DFT results

Crystal, Symmetry, System, Theory, Remark, Surface formation energy [J m-2]
Rh₂Pt(100) slab, I4/mmm, 4.1 Å thick film, r²SCAN+SOC, doubtful: it includes the strain energy of another functional's geometry, 2.42
TaV₂N(001) slab, C2/m, 11.3 Å thick film, DFT (LDA), doubtful: it includes the strain energy of another functional's geometry, 3.96
InGa₃N₂Sb₂(010) slab, Cm, 7.6 Å thick film, MACE-MPA-0 (machine-learned potential), -, 0.32
PtSi(101) slab, I4/mcm, 8.0 Å thick film, DFT-HSE06, doubtful: it includes the strain energy of another functional's geometry, 1.59
FeTeO₃F(001) slab, P2₁/c, 18.5 Å thick film, DFT-PBEsol, not the ground state, 1.10
SrSnS2, Cm, "(010) surface, 5.9 Å film", DFT-r2SCAN, -, 0.23
Y₃RhGa₃Sn₂(101̄0) slab, P6̄2m, 18.6 Å thick film, DFT-HSE06, doubtful: it includes the strain energy of another functional's geometry, 0.90
V8N, P42/mnm, "(100) surface, 12.9 Å film", DFT-PBEsol, -, 2.97
Tl2Se5, C2/m, "(010) surface, 12.3 Å film", DFT-r2SCAN, -, 0.17
TiTaWAl, F-43m, "(110) surface, 6.7 Å film", EAM (force field), -, 1.59
MgIn₂P₂(101̄0) slab, P6₃/mmc, 10.2 Å thick film, DFT-r2SCAN, -, 1.21
Zr₄ZnGa(101) slab, P4/mcc, 4.1 Å thick film, r²SCAN+SOC, doubtful: it includes the strain energy of another functional's geometry, 1.73